[hybrid DFT (HSE06)] TiRhSi, (100) film, about 12 Å thick: computed electronic band gap = 0.00 eV
[DFT (r2SCAN)] tetragonal ordered AlAs0.2Sb0.8 in I-4, Te_Sb defect, 1 in every 16 substituted (remark: doubtful): substitutional energy = 0.64 eV
[PET-OMAD-S (machine-learned potential)] tetragonal ordered Y3In0.75Al0.25 in P4/mmm, V_In⁰ defect (site 1 of 2), 32-atom supercell, elemental reference states: defect formation energy = 3.21 eV
[DFT (LDA)] cubic CuNi4Sc in F-43m, V_Sc⁰ defect, 24-atom supercell, elemental reference states (remark: doubtful: it includes the strain energy of another functional's geometry): defect formation energy = 5.91 eV
[DSH] H2VSeO5 in P-1, S substituting for O (next to 1 Se and 2 V), 1 in 20: computed energy separation between the highest filled and lowest empty states = 5.011 eV, net spin magnetisation per cell = 4 μ_B, maximum spin magnetic moment on a single atom = 0.905 μ_B
[HSEsol] (010)-oriented monoclinic Ge4Ta3Zr2 surface in P2_1/c, d_slab = 6.9 Å (remark: doubtful: it includes the strain energy of another functional's geometry): E_surf = 2.53 J m-2
[hybrid DFT (HSE06)] (110)-oriented tetragonal GaRu4Ti5 surface in P4/mmm, d_slab = 8.7 Å (remark: doubtful: it includes the strain energy of another functional's geometry): E_surf = 2.50 J m-2
[HSEsol] GeMnRhTi, (110) surface slab, approximately 13 Å thick, with Pb on the outermost Ge sites: maximum spin magnetic moment on a single atom = 4.097 μ_B
[hybrid DFT (HSE06)] tetragonal BaGe2PdRh in I-4m2, H_i⁰ defect, 25-site supercell: density of states within about 0.4 eV of the Fermi energy = 0.462 states/eV per atom
[MACE-MPA-0 (machine-learned potential)] tetragonal FeMnNi3Pt in P4mm: formation energy from the elements = -0.05 eV atom⁻¹
[r²SCAN+SOC] (101)-oriented tetragonal Ag5Cu2 surface in I4/mmm, d_slab = 11.3 Å: density of states within about 0.2 eV of the Fermi energy = 0.266 states/eV per atom
[WC] (110)-oriented monoclinic AlN5Sc2Y2 surface in C2/m, d_slab = 12.1 Å: ionisation energy = 2.62 eV